| crystal | symmetry | system | functional | remark | lattice thermal conductivity κb at 300 K from BTE calculations with an ML potential [W m⁻¹ K⁻¹] | lattice thermal conductivity κL in the c direction at 300 K from the phonon BTE with a machine learning interatomic potential [W m⁻¹ K⁻¹] |
|---|---|---|---|---|---|---|
| CuPdO2 | Pmna, no. 53 | temperature: 300 | Boltzmann equation in PET-OMat, on a structure that the potential relaxed and DFT didn't | without scattering by spins | 30.23 | 36.01 |
| RuBe4Si | F-43m, no. 216 | temperature: 300 | Boltzmann equation in PET-MAD, on a structure that the potential relaxed and DFT didn't | without scattering by electrons | 19.57 | 19.57 |
| Cd2Ni3TeO8 | P4_332, no. 212 | temperature: 300 | Boltzmann equation in PET-OMat, on a structure that the potential relaxed and DFT didn't | without scattering by spins | 5.66 | 5.66 |
| vanadium difluoride | Pmn2_1, no. 31 | temperature: 300 | Boltzmann equation in PET-OMat, on a structure that the potential relaxed and DFT didn't | without scattering by spins | 5.04 | 6.10 |
| Mn3H2F8 | C2/m, no. 12 | temperature: 300 | Boltzmann equation in PET-OMat, on a structure that the potential relaxed and DFT didn't | without scattering by spins | 3.31 | 1.47 |
| Mg2NiO3 | C2/m, no. 12 | temperature: 300 | Boltzmann equation in PET-OMat, on a structure that the potential relaxed and DFT didn't | without scattering by spins | 17.86 | 18.63 |
| NdCrGeO5 | Pbam | temperature: 300 | Boltzmann equation in PET-OMat, on a structure that the potential relaxed and DFT didn't | without scattering by spins | 6.98 | 6.97 |
| Cu3WO6 | Pa-3 | temperature: 300 | Boltzmann equation in PET-OMat, on a structure that the potential relaxed and DFT didn't | without scattering by spins | 1.79 | 1.79 |
| Mg3VO4 | Pm-3m, no. 221 | temperature: 300 | Boltzmann equation in PET-OMat, on a structure that the potential relaxed and DFT didn't | without scattering by spins | 26.98 | 26.98 |
| CaFeN | P4_2/mmc, no. 131 | temperature: 300 | Boltzmann equation in PET-OMat, on a structure that the potential relaxed and DFT didn't | without scattering by electrons or spins; metallic, and in good metals electrons carry most of the heat; the lattice part leaves out scattering by electrons, so may be too high | 13.75 | 5.70 |
| CsRbIr2Ta2O12 | Imm2 | temperature: 300 | Boltzmann equation in PET-OMat, on a structure that the potential relaxed and DFT didn't | without scattering by spins | 1.13 | 1.07 |